- C3H4N2OS (P21/c): r²SCAN+rVV10 hole effective mass at 15° from the normal to the bc plane 12 m_0, b-axis hole effective mass 14 m_0, mh at 15° to [001] 18 m_0
- tetragonal Ga2Al2Sn (I4/mmm, tetragonal): r2SCAN meta-GGA ρλ product along the least favorable axis 15.9 ×10⁻¹⁶ Ω m²